Calculated properties

Q: What does rev-vdW-DF2//r²SCAN+rVV10 give for the removal of one surface atom as GeH4(g) on Ge(111) terminated with 1 ML H (one per top Ge atom) and carrying an extra 4.8 H/nm² (1.25 nm² supercell) (remark: not checked against measurements; a rebuilt layer, which a real surface needn't reach; an upper bound)?
A: The lowest removal energy found among the sites, with any ligands supplied by the surface is 1.10 eV.

Task: estimate the r²SCAN on r²SCAN+rVV10 geometries result for a Si atom (bonded to 2 C and 2 Cl) of intact adsorbed SiMe2Cl2 on pristine rhodium (111) substrate (adsorbed at an areal density of 1.01/nm²) (remark: at best metastable, as a reacted form is lower).
Answer: ground-state partial charge on Si from Bader analysis 2.80 e, QTAIM charge of Si in the presence of the core hole, including the hole's charge 1.85 e and increase in the adsorbate's Bader electron population with the core hole (an overestimate of the charge transfer) 0.60

Q: What does binary-encounter-Bethe (BEB) theory on G0W0 levels//ωB97X-D3(BJ) give for gaseous Si(OH)3(OMe) (name: trihydroxy(methoxy)silane) (remark: not checked against measurements)?
A: The electron ionization (EI) cross-section peak energy is 88 eV.

Q: What does r²SCAN ΔSCF on r²SCAN+rVV10 geometries give for a surface O atom (bonded to Ga and In, and to Sn of the adsorbate; 0.3 Å below the adsorbate-free surface's top heavy atom) beside the adsorbed product of the step O-SnBr3* + H2O → O-SnBr2(OH)* + HBr (earlier: SnBr4 binds at O-H and loses Br as HBr) on amorphous InGaZnO4 bearing 6.9 OH groups per square nanometer (adsorbed at an areal density of 0.86/nm²) (remark: its lab check passed, but had no case like this; one small patch, and a learned potential made the glass; the surface is metastable, as it has a lower form; the product may have lower forms)?
A: The BE(O 1s) relative to E_vac of the surface prior to adsorption (single-line experimental calibration) is 535.26 eV, the XPS chemical shift of O 1s from the substrate component is 0.71 eV, the O 1s XPS shift due to initial-state effects, measured from the substrate's own peak is 0.49 eV and the screening component of the substrate-referenced oxygen 1s binding-energy shift is 0.22 eV.

Q: What does transition-state theory on RPBE//r²SCAN+rVV10 give for the etch step (*N)2(*NH)Si(NH2) + HF(g) → (*N)(*NH)SiF(NH2) + *NH (HF breaking the Si-N back bond (to *N)) on amorphous Si3N4 with 4.3 NH2 and 4.3 NH per nm² (at the Si that starts bonded to N at 1.71, N at 1.71, N at 1.81 and N at 1.85 Å, whose 1.85 Å bond breaks, 1.16 nm² cell) (remark: r2SCAN+rVV10 missed its lab check on barriers; a higher saddle may lie on the way; its edge-sharing tetrahedra may be unusually reactive; one patch of a glass that a learned potential made; one site of one small amorphous model; the surface is metastable, as it has a lower form; this method's largest rise lies between other states)?
A: The log10(r/s⁻¹) for barrier crossing per vacant site from the gas at 1 Torr and 250 °C is -5.6, the log10(r/s⁻¹) for barrier crossing per vacant site from the gas at 1 Torr and 600 °C is -2.2, the log10 of the rate constant in s⁻¹ for reaction from the adsorbed state at 25 °C is -10.4, the log10 of the rate constant in s⁻¹ for reaction from the adsorbed state at 250 °C is -0.4 and the log10 of the rate constant in s⁻¹ for reaction from the adsorbed state at 600 °C is 5.0.

Q: What does r²SCAN with HSE06 band edges give for potassium substituting for gallium in luzonite Ga0.75Al0.25As (ordered phase of the alloy)?
A: The ZPL (h⁺ capture at q = -2) is 0.87 eV, the Franck–Condon relaxation energy on hole trapping by the -2 charge state is 0.20 eV, the mean phonon energy ħω for hole capture at q = -2 is 19 meV, the crossing-point barrier for nonradiative multiphonon hole capture by the center in charge state -2 is 0.56 eV and the emission bandwidth at 300 K for hole capture by a center of charge -2 is 0.25 eV.

Task: estimate the r²SCAN result for carbon substituting for arsenic neighboring a boron monovacancy in cubic boron arsenide (lowest-energy structure taken separately for each charge) (remark: not checked against measurements).
Answer: defect relaxation volume for q = 0 -12.4 Å3, strain derivative of the formation energy in charge state 0 under tensile biaxial strain in the (001) plane 168 meV/%, dE_f/dε for uniaxial stress ∥ [110] (ε > 0 in tension, q = 0, min. over orientations) 44 meV/% and strain derivative of the defect formation energy for uniaxial stress along [110] (tensile strain positive), charge state 0, maximum over defect orientations 122 meV/%

Task: estimate the ωB97M-V//ωB97X-D3(BJ) result for the gas-phase dissociative electron attachment e⁻ + BMe2(SiMe3) → BMe(SiMe3)⁻ + CH3 (remark: not checked against measurements).
Answer: thermodynamic threshold (T = 0 K) 3.93 eV

Q: What does rev-vdW-DF2 on r²SCAN+rVV10 geometries give for the reaction Si-O + H2 → Si-H + H-O of one molecule with one Si-O bond in La2Si2O7 with an amorphous structure (minimum over the sampled bonds of this type) (remark: the same calculation in r2SCAN+rVV10 missed its lab check on reaction energies; a learned potential made the glass; the search is unsure in glasses with a metal)?
A: The energy of the product minus that of the free molecule plus the empty glass is 0.38 eV.

Task: estimate the PBEsol on r²SCAN geometries result for the copper interstitial in cubic ruthenium monosilicide in Pm-3m (remark: not checked against measurements).
Answer: solution energy of Cu relative to bulk Cu 6.28 eV

Task: estimate the rev-vdW-DF2 result for the band of the umbrella of CH3 bonded to C (2 modes per cell) at the reacting site after the step ZnEt* → Zn* + Et* (earlier: ZnEt2 dissociates at its bond to Et) on pristine Ru(0001) slab (1.0 nm² surface cell) (remark: such values missed their lab check in r2SCAN+rVV10; the product may have lower forms).
Answer: intensity-weighted mean harmonic frequency 1337 cm^-1

Q: What does harmonic transition-state theory on r²SCAN+rVV10//rev-vdW-DF2 give for CH3CHCH3(a) → CH3CHCH2(a) + H(a) on TiN(100)-N/Ti (remark: the same calculation in rev-vdW-DF2 missed its lab check on barriers)?
A: The log₁₀ of the forward rate constant kf (s⁻¹) at 200 °C is 0.3, the log₁₀ of the forward rate constant kf (s⁻¹) at 300 °C is 2.6, the log₁₀ of the forward rate constant kf (s⁻¹) at 400 °C is 4.2 and the log10 of the backward rate constant in site⁻¹ s⁻¹ at 300 °C and unit coverages is 7.8.

Task: estimate the PBEsol ΔSCF on r²SCAN+rVV10 geometries result for a surface Zn atom (bonded to 3 O, and to N of the adsorbate; 1.1 Å below the adsorbate-free surface's top heavy atom) beside the adsorbed product of the step O-Sn(NMe2)3* + H2O → O-Sn(NMe2)2(OH)* + HNMe2 (earlier: Sn(NMe2)4 binds at O-H and loses NMe2 as HNMe2) on (0001)-oriented wurtzite-phase ZnO, surface-hydroxylated to 5.6 bridging OH groups/nm² (adsorbed at an areal density of 0.92/nm²) (remark: its lab check passed, but had no case like this; the slab has an unscreened polarization field; the slab's own field lowers the top's lines by roughly 0.2 eV against the substrate's; its calibration, in a metal, may not carry over; the product may have lower forms).
Answer: BE(Zn 2p3/2) relative to E_vac of the surface prior to adsorption (single-line experimental calibration) 1024.29 eV

Task: estimate the LAK on r²SCAN geometries result for the P-4m2 phase of Si3Ge with bismuth substituted for 3.12% of its germanium atoms (3.8×10²⁰ dopants per cm³) (ordered alloy, periodic dopants in charge state q = 0, undoped lattice parameters from r2SCAN, w/o SOC) (remark: not checked against measurements).
Answer: calculated undoped band-gap energy Eg0 0.928 eV

Q: What does PBEsol on rescaled r²SCAN geometries give for an extra H atom in amorphous Ru70Ta30 (in one cell, at the highest saddle of the easiest endless path, with nearby atoms Ru 1.70, Ru 1.76, Ta 1.98 Å away, without zero-point energy) (remark: the same calculation in r2SCAN missed its lab check on diffusion barriers; for H in metallic glasses such barriers are mostly above the measured ones; a learned potential made the glass)?
A: The permeation activation energy EP per atom with respect to H2 gas is 0.18 eV and the diffusion energy barrier is 0.67 eV.

Task: estimate the PBEsol + non-self-consistent spin-orbit coupling on rescaled r²SCAN geometries result for a freestanding (101) thin film (t = 0.33 nm) of tetragonal diplatinum silicide in I4/mmm (3 atomic planes, Pt termination top and bottom, bulk-truncated d12(Pt–Si) = 0.82 Å, 300 K, I ∥ [010]) (remark: not checked against measurements).
Answer: ballistic conductance per unit width at E − EF = -0.2 eV 4.41 G₀/nm, ballistic conductance per unit width at E − EF = -0.1 eV 4.47 G₀/nm, ballistic conductance per unit width at E − EF = +0.1 eV 2.71 G₀/nm and ballistic conductance per unit width at E − EF = +0.2 eV 1.81 G₀/nm

Task: estimate the HSE06 ΔSCF on r²SCAN geometries result for an O atom (of a hydroxyl; neighbours Ga at 1.93 Å (which has 4 O), Ga at 2.03 Å (5 O), In at 2.46 Å (6 O); H at 0.997 Å; 1.0 Å from the defect) at interstitial H (charge +1; as a hydroxyl; nearest metals Ga at 2.5 Å, In at 2.6 Å, Ga at 2.6 Å, Ga at 2.7 Å and In at 2.8 Å) in indium gallium oxide (amorphous, 1 In per 5 Ga) (remark: a learned potential made the glass; without the cell's charged background, about 0.2 eV higher per unit of positive charge).
Answer: O 1s BE shift vs. mean O BE of the defect-free film 1.90 eV

Q: What does PBE0-D3(BJ)/SMD//B3LYP-D4 give for the aqueous cleavage of the Si-Si bond of Si(SiH3)(OH)2-SiH3 (a cluster model of silicon) by HF (2 further explicit waters, etchant at 1 mol/L, associative path) (remark: this method missed its lab check)?
A: The Gibbs free energy of activation ΔG‡ at 25 °C for the greatest climb from the reactants or any previously reached minimum is 82.4 kJ/mol and the log10 of the Eyring rate constant per bond (s⁻¹) at 25 °C and 1 M etchant is -1.6.

Q: What does DD-PBE0 on HSE06 geometries give for the tungsten interstitial in alpha-alumina (charge +2, spin 1, about S6 symmetry, nucleus: Al with 6 O at 1.78 to 2.18 Å, 2.31 Å from the atom with the most spin, mean of 2 alike) (remark: the isotropic part lacks core polarization)?
A: The isotropic ²⁷Al HFCC is -21.8 MHz and the ²⁷Al dipolar hyperfine coupling b (A∥ = a_iso + 2b) is 0.43 MHz.

Task: estimate the r²SCAN result for an O atom (bonded to 1 In and 4 Zn; 3.63 Å from the defect) at interstitial H (charge -1; as H on metal; nearest metals Zn at 1.6 Å, Zn at 1.9 Å, In at 2.2 Å, Zn at 3.0 Å and Zn at 3.1 Å) in indium zinc oxide (amorphous, 1 In per 3 Zn) (remark: not checked against measurements; a learned potential made the glass; usually not the lowest form at this charge; without the cell's charged background, about 0.2 eV higher per unit of positive charge; with the core hole its sign may differ).
Answer: ΔEB(O 1s, initial state) with respect to the pristine-film O average 0.10 eV and defect-induced initial-state shift in the O 1s binding energy of the same atom -0.05 eV

Task: estimate the LDA result for polar o-Hf0.5Zr0.5O2 co-doped on the cation sublattice with La (3.12%) and P (3.12%) (zero stress, one Hf15Zr15LaPO64 special quasirandom structure (SQS)).
Answer: average clamped static dielectric constant 23.8, low-frequency dielectric constant along [100], the long axis, at constant strain 20.6, εb at fixed strain (static) 25.9 and κ along the polar axis c (static, fixed strain) 25.0

Q: What does r²SCAN+rVV10 give for polar Pca2₁ Hf0.5Zr0.5O2 with cation-site La and anion-site H fractions of 6.25% and 3.12% respectively (zero external stress, one special quasi-random Hf15Zr15La2O62H2 cell, domain-wall-free switching with interchange of the spacer and polar layers) (remark: the band's highest image may be no saddle; another path to the same state is lower)?
A: The V‡ per cation site is 36.35 Å3 and the calculated band gap (at the transition state) is 4.75 eV.

Task: estimate the r²SCAN result for Pt on N's site in TaN in P-62m (remark: not checked against measurements; may not be converged with the cell's size).
Answer: E_sol(Pt) vs. bulk Pt and N2 7.94 eV

Q: What does RPBE on rescaled PBEsol geometries give for atomic carbon adsorbed on the (111) surface of cubic cobalt in Fm-3m (unreconstructed vicinal (332) surface, close-packed B-type steps (triangular microfacet), terrace width 11.3 Å, one C atom per 7.3 Å of step length) (remark: the same calculation in r2SCAN+rVV10 missed its lab check; a single point with large forces left, so relaxing it would change the energy)?
A: The step binding energy (most stable step site vs. most stable terrace site, positive if the step is favored) is 0.38 eV, the change in step line energy upon C segregation from the terrace to the step edge is -50 meV/Å, the base-10 logarithm of the occupation of the most favourable step site relative to the most favourable terrace site (dilute Boltzmann approximation, 25 °C) is 6.3, the base-10 logarithm of the occupation of the most favourable step site relative to the most favourable terrace site (dilute Boltzmann approximation, 200 °C) is 4.0 and the base-10 logarithm of the occupation of the most favourable step site relative to the most favourable terrace site (dilute Boltzmann approximation, 400 °C) is 2.8.

Q: What does r²SCAN give for a Ga atom (bonded to 4 O; 3.87 Å from the defect) at an O vacancy holding one H (charge -1; as H on metal; the missing O was bonded to 3 Ga; nearest metals Ga at 1.7 Å, Ga at 1.7 Å, Ga at 2.0 Å, Ga at 3.3 Å and Ga at 3.3 Å) in glassy Ga2O3 (remark: such values missed their lab check; a learned potential made the glass; metals trap two of the electrons; the sign means little, as η is near 1)?
A: The gallium-71 quadrupolar coupling C_Q is -20.8 MHz and the asymmetry parameter η of the electric field gradient tensor is 0.92.

Q: What does r²SCAN+rVV10 give for the reaction Si-N + H2S → Si-SH + H-N of one molecule with one Si-N bond in H-containing amorphous SiOCN (11 at.% H, simulated as Si40O40N18C10H14) (one site chosen for a low-lying product: 1.75 Å bond, attacked Si with 2 O and 2 N neighbors, leaving N with 3 Si neighbors, angles to the bond 125° and 126°) (remark: this method missed its lab check on reaction energies; the glass is a bond-switching model)?
A: The free energy change of the reaction at 25 °C with every gaseous species at 1 bar is -0.12 eV, the free energy change of the reaction at 400 °C with every gaseous species at 1 bar is 0.50 eV and the free energy change of the reaction at 900 °C with every gaseous species at 1 bar is 1.27 eV.

Task: estimate the HSE06 result for an N vacancy near the pseudomorphic Al0.5Ga0.5N/GaN(0001) interface (3.6 Å into the GaN from interface 2 (N-face (000-1) GaN against Al0.5Ga0.5N), site bonded to 4 Ga) (remark: one site in one model; a metastable level; this method missed its lab check).
Answer: vertical charge transition level above the GaN VBM (charge +2 → +1) 1.39 eV, lattice relaxation energy following the vertical +2 → +1 transition 0.96 eV, vertical charge transition level above the GaN VBM (charge +1 → +2) -0.42 eV, lattice relaxation energy following the vertical +1 → +2 transition 0.84 eV and mass-weighted structural difference between the equilibrium geometries in charge states +2 and +1 3.8 amu^½ Å

Task: estimate the r²SCAN+rVV10 result for a freestanding (101)-oriented HfO2 thin film 8 cation layers thick, cut from the ferroelectric orthorhombic Pca2_1 phase (polar c axis, F⁻ adsorption on the positive face and F-for-O substitution on the negative face, 2 of each per 36 Å² surface cell) (remark: not checked against measurements; it may have no barrier to the lower form; only metastable).
Answer: expansion (+) or contraction (−) of the 1–2 cation layer spacing relative to bulk (numbering starts at the face the polarization points toward) -8.5 %, expansion (+) or contraction (−) of the 2–3 cation layer spacing relative to bulk (numbering starts at the face the polarization points toward) 3.6 %, expansion (+) or contraction (−) of the 3–4 cation layer spacing relative to bulk (numbering starts at the face the polarization points toward) -4.8 %, expansion (+) or contraction (−) of the 4–5 cation layer spacing relative to bulk (numbering starts at the face the polarization points toward) -0.9 %, expansion (+) or contraction (−) of the 5–6 cation layer spacing relative to bulk (numbering starts at the face the polarization points toward) -1.8 % and expansion (+) or contraction (−) of the 6–7 cation layer spacing relative to bulk (numbering starts at the face the polarization points toward) 11.4 %

Q: What does r²SCAN give for a V_N–H complex near the Si(001)/Si3N4 interface (a-Si3N4 side of interface 1, d = 0.3 Å) (remark: one site in one model; the defect moves or rebonds away from this site; includes a wider rearrangement of the stack; its depth differs with its charge; not checked against measurements)?
A: The binding energy of H referenced to interstitial H (4.3 Å into the amorphous Si3N4), Fermi energy at the CBM of Si, positive = bound is -0.06 eV.

Task: estimate the collision-limit rate theory on CCSD(T)//ωB97X-D3(BJ) result for the protonolysis reaction MoH2Cl2(g) + H2(g) → MoH3Cl(g) + HCl(g) (remark: the same calculation in ωB97M-V missed its lab check on rates; no saddle was found, and the real rate may be far lower).
Answer: base-10 logarithm of an upper limit to the limiting high-pressure rate constant k∞ in cm³ molecule⁻¹ s⁻¹ at 100 °C -28.6, base-10 logarithm of an upper limit to the limiting high-pressure rate constant k∞ in cm³ molecule⁻¹ s⁻¹ at 200 °C -24.3, base-10 logarithm of an upper limit to the limiting high-pressure rate constant k∞ in cm³ molecule⁻¹ s⁻¹ at 300 °C -21.5 and base-10 logarithm of an upper limit to the limiting high-pressure rate constant k∞ in cm³ molecule⁻¹ s⁻¹ at 400 °C -19.6

Q: What does r²SCAN+rVV10//rev-vdW-DF2 give for the reaction Al(EtCp)Cl2* → Al(EtCp)Cl* + Cl* on Al/Ru-terminated RuAl(110) (remark: the same calculation in rev-vdW-DF2 missed its lab check; the slab's lower magnetic state isn't used)?
A: The apparent activation barrier, referenced to the gas-phase reactant is -3.23 eV.

Q: What does PBEsol give for diffusion of interstitial antimony in indium phosphide (path: the lowest for long-range travel, charge +3) (remark: a rival form or path lies close; the same calculation in r2SCAN missed its lab check)?
A: The ΔVm (> 0 if the migration barrier rises under compression) is -3.6 Å3, the rate of change of the diffusion barrier with equibiaxial tensile strain in the (001) plane, lowest value over orientations is -1 meV/%, the dE_m/dε for in-plane biaxial strain, (001) plane (ε > 0 in tension, max. over orientations) is 42 meV/%, the minimum strain derivative of the migration barrier over orientations, uniaxial stress along [110] (tensile strain positive) is -37 meV/% and the (∂Em/∂ε)_max over orientations, uniaxial stress along [110], tension positive is 44 meV/%.